Computed values

Calculations on PdO2 [Fd-3m] (carriers: electrons) with a model fitted to full electron-phonon transport (PBEsol, on bands fitted to HSE06's) yield an n-type PF_max (averaged over directions, model fitted to full electron-phonon matrix elements) of 34 μW/(cm K²).
With HSE06, we obtain for ZnTlRbSiTe4 [C2/c] a calculated energy band gap of 1.72 eV.
With PBEsol, we obtain for the Hf3O (2-1-11) surface [P-31m] an E_vac − EF of 3.75 eV.
Calculations on CdI2-type RhTe2 with optB86b-vdW yield a crystallographic density Dx of 8.22 g/cm³, an E_hull (compound itself excluded from the hull) of 27 meV atom⁻¹ and a D(EF) of 0.56 per eV per atom. In experiments on RhTe2 (P-3m1), the density is 8.26 g/cm³ (X-ray density).
With r2SCAN+rVV10, we obtain for Bi2PbTe2Se2 [R-3m] a ΔHf of -0.44 eV atom⁻¹.
With anisotropic Eliashberg theory in r2SCAN, we obtain for Zr4ScN4 [I4/m] a Tc (anisotropic Eliashberg, r2SCAN, any SOC correction included) of 13.1 K.
Calculations on C49-TiSi2 with r2SCAN yield a crystallographic density Dx of 4.05 g/cm³, an E_hull (compound itself excluded from the hull) of -14 meV atom⁻¹ and a D(EF) of 0.24 per eV per atom. As measured, it has a density of 3.9 g/cm³ (C49).
With r2SCAN, we obtain for TiCr3N4 [P-6m2] a crystallographic density Dx of 6.44 g/cm³, an E_hull (compound itself excluded from the hull) of 301 meV atom⁻¹, an E_coh per atom of 5.12 eV atom⁻¹ and a D(EF) of 0.36 per eV per atom.
Calculations on Nb4BaK3O12 [Im-3m] with r2SCAN yield a magnetic moment per atom of 0.00 μ_B/atom.
Calculations on the Mg6GeSb (203) surface [P4/nmm] with r2SCAN yield an E_vac − EF of 3.18 eV.
Calculations on MoB [P21/m] with r2SCAN yield a crystallographic density Dx of 8.58 g/cm³, an E_hull (compound itself excluded from the hull) of 31 meV atom⁻¹, an E_coh per atom of 6.39 eV atom⁻¹ and a D(EF) of 0.51 per eV per atom. Experiment gives MoB (α, I41/amd) a density of 8.8 g/cm³.
Calculations on CuAgO2 [I41/a] (temperature: 600, bands: hse06, carriers: holes, doping: 19) with strained cells' levels (r2SCAN, without spin-orbit coupling) yield a hole deformation potential of 3.5 eV.
Calculations on CuRb5As2 [P63/mmc] with HSE06 yield a calculated energy band gap of 0.69 eV.
With r2SCAN, from the optical spectrum, we obtain for Y4P2S [R-3m] an intraband plasma energy ħω_p of 2.76 eV.
With AMSET without the carriers' screening of phonons (r2SCAN's bands fitted to HSE06's, with spin-orbit coupling), we obtain for TaAuCu2Te4 [P-42m] (temperature: 600, bands: hse06, carriers: electrons, doping: 19) an AMSET electron drift mobility at T = 600 K of 37 cm²/(V s), a μe (AMSET, 600 K, second-best axis) of 43 cm²/(V s), a Fröhlich scattering fraction for electrons in the impurity-free crystal at 600 K of 83 %, an intrinsic electron–polar-phonon scattering rate at 600 K of 32.8 per ps, an AMSET-calculated mobility at 600 K for an electron concentration of 10¹⁹ cm⁻³ of 25 cm²/(V s) and an AMSET n-type conductivity at 600 K for n = 10¹⁹ cm⁻³ of 40 S/cm.
Calculations on AlCu2O3 [Pmmn] with HSE06, on the structure from r2SCAN+U+rVV10 yield a high-frequency dielectric constant of 6.99.